Simulation summary

AlH2(dmap) adsorbed on Al/Ni-terminated NiAl(110), dmap: 1-dimethylamino-2-propoxide | RPBE//rev-vdW-DF2 (remark: the same calculation in rev-vdW-DF2 missed its lab check) | adsorption energy (negative if bound): -0.90 eV | formation energy (against Al(s), CH4(g), H2O(g), NH3(g) and H2(g)): 4.19 eV
a free-standing (001) film of 6 cation layers cut from monoclinic (P21/c) HfO2, with 4 H2O taken up on each face per 26 Å² cell | r2SCAN on r2SCAN+rVV10 geometries (remark: not checked against measurements; some molecules are loosely bound and turn easily; sensitive to the arrangement of H) | magnitude of the difference between its faces' vacuum levels: 0.01 eV
a single Ir adatom on Mo(110), unreacted with the surface | RPBE (remark: the same calculation in r2SCAN+rVV10 missed its lab check) | binding energy against the free atom (positive if bound): 6.69 eV
the gas-phase reaction WCl5 + C6H5OH → W(OC6H5)Cl4 + HCl, second reactant: a molecular model of a phenolic hydroxyl; surface modeled: an oxidised carbon mask, or a resist | ωB97X-D3(BJ) | W-Cl distance (reacting bond in the first reactant): 2.30 Å | W-Cl Mayer bond order (reacting bond in the first reactant): 1.10 | Hirshfeld charge on the W in the first reactant: 0.51 e | H-O distance (reacting bond in the second reactant): 0.96 Å | H-O Mayer bond order (reacting bond in the second reactant): 0.96
amorphous Si3N4 with 4.3 NH2 and 4.3 NH per nm², reaction N-H* + Ru(EtCp)(dmpd) → N-Ru(EtCp)* + Hdmpd (Ru(EtCp)(dmpd) = (2,4-dimethylpentadienyl)(ethylcyclopentadienyl)ruthenium) at a full inhibitor layer of butanal (bound by butanal → C4H8O*; 0.9 per nm²), 1.16 nm² cell | r2SCAN+rVV10 (remark: not checked against measurements; crowded by its periodic images; from a constrained structure, not a true saddle; its edge-sharing tetrahedra may be unusually reactive; one patch of a glass that a learned potential made; the slab has a lower form) | activation barrier (from the adsorbed state): 1.56 eV
gaseous Hf(OMe)4(AsH3), name: (arsine)tetramethoxohafnium | ωB97X-D3(BJ) | shortest Hf-O distance (center to ligand): 1.933 Å | longest Hf-O distance (center to ligand): 1.976 Å | Hf-As distance: 2.996 Å | smallest As-Hf-O angle: 70 degrees | largest As-Hf-O angle: 171 degrees | smallest O-Hf-O angle: 101 degrees
[CrF5(OH)]⁰(aq), octahedrally coordinated, singlet spin state | B3LYP-D4/C-PCM with no outer waters | shortest bond length from Cr to F: 1.739 Å | longest bond length from Cr to F: 1.782 Å | bond length from Cr to hydroxide: 1.673 Å
hydroxylated hexagonal La2O3(0001) surface with 10.0 OH/nm², reaction O-Hf(C5H5)(NMe2)2* + H2O → O-Hf(C5H5)(NMe2)(OH)* + HNMe2 (co-reactant's ligand exchange; following O-H* + HfCp(NMe2)3 → O-Hf(C5H5)(NMe2)2* + HNMe2; the grafted Hf is bonded to one O and one OH of the surface), A = 1.20 nm² per surface cell | ωB97M-V//r2SCAN+rVV10 (remark: r2SCAN+rVV10 missed its lab check on barriers; includes a rearrangement after desorption; the barrier may be largely the molecule's release from another site) | overall barrier (largest rise from any state to a later one, desorption included): 0.25 eV
hydrogenated amorphous silicon carbonitride (SiCN:H) with 21% H (modelled as Si46N32C26H28), one Xe atom, at one cell's bottleneck, in a ring of 6 Si, 3 C and 3 N atoms, centred 1 Å from the nearest atom of the undisturbed glass, closest contact Xe to H 2.07 Å | r2SCAN+rVV10 (remark: the glass is a bond-switching model) | length of the hop over the barrier: 3.9 Å | largest net move of an atom of the glass in the hop over the barrier: 2.8 Å | barrier of that single hop from its shallower side (at coarser settings): 1.72 eV | barrier of that single hop from its deeper side (at coarser settings): 2.88 eV
He + Ni system (two neutral atoms in free space), energy: CM frame, scattering: classical, potential: repulsive part, state: lowest found | scalar-relativistic r2SCAN (remark: not checked against measurements) | momentum-transfer cross section (at 100 eV): 1.11 Å² | momentum-transfer cross section (at 300 eV): 0.546 Å² | momentum-transfer cross section (at 1000 eV): 0.222 Å² | momentum-transfer cross section (at 3000 eV): 0.0792 Å²
O-vacancy defect near the interface of an amorphous HfO2 film on amorphous In2O3, 1.6 Å into the amorphous In2O3 from interface 2, total charge 0, reaction: the O vacancy + H2 → 2 H on its cations | HISS + transition-state theory with a kT/h prefactor (remark: one path at one site in one model; may include a change elsewhere in the stack; not checked against measurements) | log10 of the zero-point-corrected reverse rate per second (at 125 °C): 0.4 | log10 of the zero-point-corrected reverse rate per second (at 400 °C): 5.8
AlHCl2_ads → AlHCl_ads + Cl_ads on aluminum-terminated RuAl(100) | optB88-vdW//rev-vdW-DF2 (remark: this method puts whole depositions too far uphill) | reaction energy (each species adsorbed separately): 0.34 eV